Q: What does DFT-HSE06 give for a random alloy of In₂SiGeO₇ in C2/m?
A: The theoretical fundamental gap including spin–orbit effects is 4.26 eV, the theoretical direct band gap is 4.28 eV and the theoretical band-gap bowing is 0.17 eV.

Task: estimate the r²SCAN with HSE06 band edges result for N replacing Se (NSe) in Cu₂CdSnSe₂S₂ in C2 (under the most favorable growth conditions for the defect).
Answer: formation energy with the Fermi level at midgap 3.08 eV

Task: estimate the DFT-r2SCAN result for a random alloy of Mo₀.₂₃₈W₀.₇₆₂Si₂ in I4/mmm.
Answer: formation energy from the elements -0.35 eV per atom

Q: What does DFT-r2SCAN give for migration of the S_{O}–V_{O} pair in rhombohedral LaAlO₃ (+2 charge state)?
A: The E_mig for 3D diffusion is 1.14 eV and the energy at the top of the highest solute-atom jump is 1.14 eV.